Simulation summary

compound & space group & theory & E above hull [meV/atom] & atomisation energy per atom [eV per atom] & calculated density [g/cm³] & spin-orbit-corrected formation energy per atom [eV per atom] \\
\hline
K2CrPu3O12 & C2/m & r2SCAN meta-GGA & 182 & 5.17 & 5.81 & -2.534 \\